Task: estimate the DFT-r2SCAN result for YFe8In4 (space group I4/mmm).
Answer: volume 16.2 Å³/atom

Q: What does DFT-r2SCAN give for Fe5Co24 (space group I-43m)?
A: The volume is 11.0 Å³/atom.